According to rMS-RPBEl, In$_{3}$AlN$_{3}$P [P3m1, trigonal] has an atomic volume of 17 Å3/atom.